Calculated properties

Rb(H2S)(SH) (P-1) by r²SCAN+rVV10 → volume 18.8 Å³/atom
bismuth iron oxide (R3m) by r²SCAN+U → elastic constant (C11) 209 GPa, elastic constant (C12) 92.1 GPa, elastic constant (C13) 43.2 GPa, elastic constant (C33) 168 GPa, elastic constant (C44) 19.4 GPa, elastic constant (C14) -21.6 GPa
VInFeF6 (C2) by r²SCAN+U → density 3.73 g/cm³
CrBi2O6 (Aea2) by r²SCAN shifted to the HSE06 gap → calculated onset above band gap 0.14 eV, onset of direct absorption at 10 per μm 2.92 eV, direct absorption at 589 nm 0.00 per μm, efficiency of an ideal solar cell 0.5 μm thick by direct absorption 7.8 %